{"formula": "SiGe (space group F-43m) doped with 3.7×10²⁰ cm⁻³ V occupying 1.56% of the Ge sublattice", "case": "periodically doped ordered alloy, neutral impurities, r2SCAN cell parameters from before doping, excluding SOC", "xc": "LAK on r2SCAN geometries", "remark": "not checked against measurements", "mean energy of the majority-spin V d level in the valence band above the valence band edge [eV]": -0.44, "bottom of the majority-spin V d level in the valence band (above the valence band edge) [eV]": -1.14, "upper edge of the V d states within the valence band in the majority-spin channel, referred to the VBM [eV]": -0.22, "percentage filling of the majority-spin V-d level within the valence band [%]": 100, "share on V of the majority-spin V d level in the valence band [%]": 54}